Fe2MgBa2B2P4O18 in P-1 was studied in r2SCAN+U, where its effective mass of electrons along the crystallographic b axis equals 27 m0.